Simulation summary

crystal; symmetry; functional; result
Sb5O7F; C2/m; r²SCAN+rVV10; "Sb 5s orbital occupancy per atom 1.6; antimony 5s band centre (filled states only, valence band top at zero) -6.18 eV; Sb 5p orbital occupancy per atom 1.5; antimony 5p band centre (filled states only, valence band top at zero) -3.54 eV; O 2p orbital occupancy per atom 5.0; oxygen 2p band centre (filled states only, valence band top at zero) -3.31 eV"
CuLaCsCl5; C2/c; r²SCAN+rVV10; "Cs 5p orbital occupancy per atom 6.0; cesium 5p band centre (filled states only, valence band top at zero) -8.12 eV; La 5d orbital occupancy per atom 1.5; La 4f orbital occupancy per atom 0.2; lanthanum 4f band centre (filled states only, valence band top at zero) -3.15 eV; Cu 3d orbital occupancy per atom 9.8"
SnMgP2O7; P-1; r²SCAN; "O 2p orbital occupancy per atom 5.1; oxygen 2p band centre (filled states only, valence band top at zero) -4.51 eV"
Ga2Ta5As; Fmmm; r²SCAN; "Ta 5d orbital occupancy per atom 4.1; normalized first moment of the occupied Ta 5d projected density of states about E_F -2.37 eV; Ga 4s orbital occupancy per atom 1.0; normalized first moment of the occupied Ga 4s projected density of states about E_F -7.52 eV; Ga 4p orbital occupancy per atom 2.5; normalized first moment of the occupied Ga 4p projected density of states about E_F -3.37 eV"
CrBa3N3; Cmcm; r²SCAN; "Ba 5p orbital occupancy per atom 5.9; normalized first moment of the occupied Ba 5p projected density of states about E_F -14.13 eV; Cr 3d orbital occupancy per atom 4.5; normalized first moment of the occupied Cr 3d projected density of states about E_F -3.47 eV; N 2p orbital occupancy per atom 4.3; normalized first moment of the occupied N 2p projected density of states about E_F -3.64 eV"
BaP2; C2/m; r²SCAN+rVV10; "Ba 5p orbital occupancy per atom 6.0; barium 5p band centre (filled states only, valence band top at zero) -13.33 eV; P 3p orbital occupancy per atom 4.0; phosphorus 3p band centre (filled states only, valence band top at zero) -2.93 eV"
Bi3Sb2; Cm; r²SCAN+rVV10; "Bi 6s orbital occupancy per atom 1.9; normalized first moment of the occupied Bi 6s projected density of states about E_F -11.04 eV; Bi 6p orbital occupancy per atom 3.0; normalized first moment of the occupied Bi 6p projected density of states about E_F -3.01 eV; Sb 5s orbital occupancy per atom 1.8; normalized first moment of the occupied Sb 5s projected density of states about E_F -9.14 eV"
double perovskite ReLa2LiO6; -; r²SCAN; "O 2p orbital occupancy per atom 4.8; oxygen 2p band centre (filled states only, valence band top at zero) -4.29 eV"
CuV2Se2S2; F-43m; r²SCAN; "S 3p orbital occupancy per atom 4.6; normalized first moment of the occupied S 3p projected density of states about E_F -4.48 eV"
PdAs2; Pa-3; r²SCAN; "Pd 4d orbital occupancy per atom 8.9; normalized first moment of the occupied Pd 4d projected density of states about E_F -4.09 eV; As 4s orbital occupancy per atom 1.7; normalized first moment of the occupied As 4s projected density of states about E_F -11.00 eV; As 4p orbital occupancy per atom 3.4; normalized first moment of the occupied As 4p projected density of states about E_F -3.43 eV"
IrLa6Te5; C2/m; r²SCAN+rVV10; "Te 5s orbital occupancy per atom 1.6; normalized first moment of the occupied Te 5s projected density of states about E_F -11.95 eV; Te 5p orbital occupancy per atom 4.4; normalized first moment of the occupied Te 5p projected density of states about E_F -3.66 eV"
AgPd3La2Si4; P-4m2; r²SCAN; "La 5d orbital occupancy per atom 2.3; normalized first moment of the occupied La 5d projected density of states about E_F -2.55 eV; La 4f orbital occupancy per atom 0.2; normalized first moment of the occupied La 4f projected density of states about E_F -1.98 eV; Pd 4d orbital occupancy per atom 9.2; normalized first moment of the occupied Pd 4d projected density of states about E_F -3.96 eV"
Sc4B3C4; Cmmm; r²SCAN; "Sc 3d orbital occupancy per atom 1.7; normalized first moment of the occupied Sc 3d projected density of states about E_F -3.02 eV; B 2p orbital occupancy per atom 2.4; C 2p orbital occupancy per atom 3.4; normalized first moment of the occupied C 2p projected density of states about E_F -3.20 eV"
RuLa2Sr2LiO8; Imm2; r²SCAN; "O 2p orbital occupancy per atom 5.0; oxygen 2p band centre (filled states only, valence band top at zero) -2.45 eV"
ordered ScIn0.5Al0.5; Cmmm; r²SCAN; "Al 3p orbital occupancy per atom 2.4; normalized first moment of the occupied Al 3p projected density of states about E_F -2.40 eV"
C4H10N16O8; P-1; r²SCAN+rVV10; "C 2p orbital occupancy per atom 2.0; carbon 2p band centre (filled states only, valence band top at zero) -6.43 eV; H 1s orbital occupancy per atom 0.5; hydrogen 1s band centre (filled states only, valence band top at zero) -7.94 eV; O 2p orbital occupancy per atom 4.4; oxygen 2p band centre (filled states only, valence band top at zero) -3.58 eV"
TbH2Br; R-3m; r²SCAN+rVV10; "Tb 5d orbital occupancy per atom 2.0; terbium 5d band centre (filled states only, valence band top at zero) -3.81 eV; H 1s orbital occupancy per atom 1.2; hydrogen 1s band centre (filled states only, valence band top at zero) -3.91 eV; Br 4p orbital occupancy per atom 5.3; bromine 4p band centre (filled states only, valence band top at zero) -3.53 eV"
LaFeGe3; I4mm; r²SCAN; "Ge 4s orbital occupancy per atom 1.4; normalized first moment of the occupied Ge 4s projected density of states about E_F -8.39 eV; Ge 4p orbital occupancy per atom 2.7; normalized first moment of the occupied Ge 4p projected density of states about E_F -3.05 eV"
VAg2F6; P42/mnm; r²SCAN+U; "Ag 4d orbital occupancy per atom 9.9; silver 4d band centre (filled states only, valence band top at zero) -1.00 eV; V 3d orbital occupancy per atom 2.7; vanadium 3d band centre (filled states only, valence band top at zero) -4.17 eV; F 2p orbital occupancy per atom 5.6; fluorine 2p band centre (filled states only, valence band top at zero) -4.54 eV"
Rb3Pm2SmO6; C2/m; r²SCAN; "O 2p orbital occupancy per atom 5.0; oxygen 2p band centre (filled states only, valence band top at zero) -0.91 eV"
C22H20Br2N4O6S2; P-1; r²SCAN+rVV10; "N 2p orbital occupancy per atom 3.3; nitrogen 2p band centre (filled states only, valence band top at zero) -5.81 eV; S 3p orbital occupancy per atom 1.6; sulfur 3p band centre (filled states only, valence band top at zero) -7.68 eV; Br 4p orbital occupancy per atom 5.0; bromine 4p band centre (filled states only, valence band top at zero) -2.52 eV"
LiV2(PO4)(P2O7); C2; r²SCAN+U; "V 3d orbital occupancy per atom 3.1; vanadium 3d band centre (filled states only, valence band top at zero) -2.36 eV; P 3p orbital occupancy per atom 1.0; phosphorus 3p band centre (filled states only, valence band top at zero) -6.90 eV; O 2p orbital occupancy per atom 5.0; oxygen 2p band centre (filled states only, valence band top at zero) -4.67 eV"
BiLaO3; R-3; r²SCAN; "La 5d orbital occupancy per atom 1.2; lanthanum 5d band centre (filled states only, valence band top at zero) -2.52 eV; La 4f orbital occupancy per atom 0.2; lanthanum 4f band centre (filled states only, valence band top at zero) -1.62 eV; Bi 6s orbital occupancy per atom 1.7; bismuth 6s band centre (filled states only, valence band top at zero) -8.13 eV"
Al4Ni15Mn; P4/mmm; r²SCAN; "Mn 3d orbital occupancy per atom 5.7; normalized first moment of the occupied Mn 3d projected density of states about E_F -2.58 eV; Ni 3d orbital occupancy per atom 8.8; normalized first moment of the occupied Ni 3d projected density of states about E_F -2.08 eV; Al 3p orbital occupancy per atom 2.4; normalized first moment of the occupied Al 3p projected density of states about E_F -4.35 eV"
AlWNb6; Amm2; r²SCAN; "Nb 4d orbital occupancy per atom 4.3; normalized first moment of the occupied Nb 4d projected density of states about E_F -1.82 eV; W 5d orbital occupancy per atom 4.9; normalized first moment of the occupied W 5d projected density of states about E_F -1.98 eV; Al 3p orbital occupancy per atom 2.3; normalized first moment of the occupied Al 3p projected density of states about E_F -2.56 eV"
Sn2Cu2Sr; I4/mmm; r²SCAN; "Cu 3d orbital occupancy per atom 9.8; normalized first moment of the occupied Cu 3d projected density of states about E_F -3.16 eV; Sn 5s orbital occupancy per atom 1.6; normalized first moment of the occupied Sn 5s projected density of states about E_F -7.53 eV; Sn 5p orbital occupancy per atom 3.4; normalized first moment of the occupied Sn 5p projected density of states about E_F -2.61 eV"
AuAg2; Cmcm; r²SCAN; "Ag 4d orbital occupancy per atom 9.9; normalized first moment of the occupied Ag 4d projected density of states about E_F -4.66 eV; Au 5d orbital occupancy per atom 9.8; normalized first moment of the occupied Au 5d projected density of states about E_F -4.29 eV"
RuLa3Si3; C2/m; r²SCAN; "La 5d orbital occupancy per atom 2.2; normalized first moment of the occupied La 5d projected density of states about E_F -1.99 eV; La 4f orbital occupancy per atom 0.1; normalized first moment of the occupied La 4f projected density of states about E_F -1.62 eV; Ru 4d orbital occupancy per atom 7.4; normalized first moment of the occupied Ru 4d projected density of states about E_F -2.40 eV"
Zn2Ni15Y2; R-3m; r²SCAN; "Y 4d orbital occupancy per atom 2.3; normalized first moment of the occupied Y 4d projected density of states about E_F -2.85 eV; Ni 3d orbital occupancy per atom 8.9; normalized first moment of the occupied Ni 3d projected density of states about E_F -2.03 eV; Zn 3d orbital occupancy per atom 10; normalized first moment of the occupied Zn 3d projected density of states about E_F -7.59 eV"
C4H6FN3Zn; I-42d; r²SCAN+rVV10; "H 1s orbital occupancy per atom 0.6; hydrogen 1s band centre (filled states only, valence band top at zero) -4.44 eV; F 2p orbital occupancy per atom 5.8; fluorine 2p band centre (filled states only, valence band top at zero) -2.76 eV"
Sc2NbAlB8; P6/mmm; r²SCAN; "B 2p orbital occupancy per atom 2.6; normalized first moment of the occupied B 2p projected density of states about E_F -4.85 eV"
Zn3Mn4Ti2C3; C2/c; r²SCAN; "Ti 3d orbital occupancy per atom 2.9; normalized first moment of the occupied Ti 3d projected density of states about E_F -2.55 eV; Mn 3d orbital occupancy per atom 5.7; normalized first moment of the occupied Mn 3d projected density of states about E_F -2.95 eV; Zn 3d orbital occupancy per atom 9.9; normalized first moment of the occupied Zn 3d projected density of states about E_F -7.52 eV"